Calculated properties

Ge3AsP2 (space group C2/m)
functional: r²SCAN+rVV10
EFG V_zz (As): -7.56 ×10²¹ V/m²
EFG asymmetry parameter η at the As site: 0.48
As quadrupolar coupling magnitude: 56.9 MHz
frequency of the uppermost As NQR line: 29.5 MHz

AcPuSe2 (space group R-3m)
functional: r²SCAN+rVV10
shortest Pu–Se bond length: 2.98 Å
shortest Ac–Se bond length: 3.13 Å